DFT results

GGA-PBE predicts that substitutional carbon on the nitrogen site (C_N) in Ga2NP [P3m1] (25% C doping) has a near-Fermi-level density of states (DOS, window half-width ≈ 0.4 eV) of 0.113 states/eV per atom.